Sc2Pd3Al3 [P-4m2], neutral Al-on-Pd antisite (next to 6 Al, 2 Pd and 4 Sc), 32-atom cell
functional: GGA-PBEsol
mean outward shift of the defect site's first shell of neighbours: 0.015 Å
largest shift of a host atom: 0.117 Å

HfSiO4 [F-43m], (110) surface, 8.7 Å film
functional: r2SCAN meta-GGA
electron affinity: 4.99 eV